Computed values

Task: estimate the r²SCAN+U result for Cr₂MoO₈V (Immm).
Answer: E_form -2.23 eV atom⁻¹

Task: estimate the r²SCANh result for defect chalcopyrite zinc gallium sulfide.
Answer: E_form -0.93 eV atom⁻¹

Task: estimate the r2SCAN meta-GGA result for KFe2S2 (I4/mmm).
Answer: E_form -0.82 eV atom⁻¹

When V5Si3 (tetragonal, I4/mcm) is measured, the formation enthalpy is -462.6 kJ/mol.
Task: estimate the DFT (PBE) result for D88 pentavanadium trisilicide.
Answer: E_form -0.53 eV atom⁻¹